Simulation summary

Crystal  Space group  Case  Theory  Remark  Highest Γ-point phonon frequency [cm-1]
ScZrRhCu  F-43m  +1.5% biaxial strain in the (001) plane  PBEsol  without LO-TO splitting  243